Calculated properties

Task: estimate the GGA-PBEsol result for F_O in alpha-aluminium oxide (#167) (defect charge of +1).
Answer: distance from F to Al (the 2 nearest Al) 1.94 Å, stretching force constant between F and Al (the 2 nearest Al) 1.4 eV/Å², distance from F to Al (the 3rd to 4th nearest Al) 2.18 Å and stretching force constant between F and Al (the 3rd to 4th nearest Al) -1.4 eV/Å²